With LDA, we obtain for TaW3Si8 in C2/m (+3% uniaxial strain along [100]) an electronic DOS in a window of about ±0.4 eV centered on the Fermi energy of 0.227 states/eV per atom.